Task: estimate the HSE06 on r²SCAN geometries result for a Zn atom (bonded to 4 O at 1.95 to 2.08 Å) in amorphous InGaZnO4 cooled from the melt at 3 K/ps (defect-free, quenched sample 8) (remark: such values missed their lab check; a learned potential made the glass).
Answer: quadrupole coupling C_Q of ⁶⁷Zn -16.5 MHz